At the LAK with a full core hole on r2SCAN geometries level, an O atom (neighbours Ga at 1.88 Å (which has 4 O), Ga at 1.89 Å (5 O), Ga at 1.93 Å (5 O)) in a-InGaZnO4 (low density, 5.53 g/cc) (quenched sample no. 7, free of defects, convolved with a 1 eV broadening function, energies calibrated on the observed peak of ZnO) (remark: not checked against measurements; a learned potential made the glass) shows a cross section at the 1st of 2 maxima in the O K-edge NEXAFS spectrum of 1.30 Mb and an O K-edge XAS intensity at the top of peak 2 of 2 (as a cross section) of 0.71 Mb.
At the r2SCAN with a full core hole level, an O atom (of a hydroxyl; neighbours Zn at 2.04 Å (which has 4 O), Zn at 2.08 Å (4 O), Zn at 2.15 Å (4 O); H at 0.983 Å; 0.98 Å from the defect) at interstitial H (charge +1; as a hydroxyl; nearest metals Zn at 2.4 Å, Zn at 2.5 Å, Zn at 2.5 Å, Ga at 3.0 Å and Zn at 3.0 Å) in amorphous oxide of Ga and Zn in the atomic ratio 1:1 (1 eV broadening applied, energy calibrant: measured ZnO peak) (remark: not checked against measurements; a learned potential made the glass) shows a cross section at the 1st of 2 maxima in the O K-edge NEXAFS spectrum of 1.73 Mb and an O K-edge XAS intensity at the top of peak 2 of 2 (as a cross section) of 0.57 Mb.
At the LAK with a full core hole on r2SCAN geometries level, an O atom (neighbours Ga at 1.90 Å (which has 5 O), Ga at 1.98 Å (4 O), In at 2.11 Å (5 O), Zn at 2.20 Å (5 O); 2.47 Å from the defect) at an O vacancy (charge 0; the missing O was bonded to 2 In and 2 Ga; nearest metals Ga at 1.6 Å, In at 1.8 Å, In at 2.5 Å, Ga at 2.8 Å and Zn at 2.9 Å) in amorphous phase of In-Ga-Zn-O with 2:3:1 cation stoichiometry (1 eV broadening applied, energy calibrant: measured ZnO peak) (remark: not checked against measurements; a learned potential made the glass) shows a cross section at the 1st of 3 maxima in the O K-edge NEXAFS spectrum of 1.14 Mb, an O K-edge XAS intensity at the top of peak 2 of 3 (as a cross section) of 0.78 Mb and an O K-edge absorption cross section at the 3rd of 3 peaks of 0.31 Mb.
According to LAK with a full core hole on r2SCAN geometries, an O atom (neighbours In at 2.08 Å (which has 5 O), In at 2.10 Å (6 O), In at 2.24 Å (6 O); 2.49 Å from the defect) at an O vacancy (charge 0; the missing O was bonded to 4 In; nearest metals In at 1.9 Å, In at 2.1 Å, In at 2.2 Å, In at 2.6 Å and In at 3.6 Å) in amorphous oxide of In and Ga in the atomic ratio 2:1 (1 eV broadening applied, energy calibrant: measured ZnO peak) (remark: not checked against measurements; a learned potential made the glass; it may ionize in a larger cell) has a cross section at the 1st of 3 maxima in the O K-edge NEXAFS spectrum of 1.19 Mb, an O K-edge XAS intensity at the top of peak 2 of 3 (as a cross section) of 0.57 Mb and an O K-edge absorption cross section at the 3rd of 3 peaks of 0.57 Mb.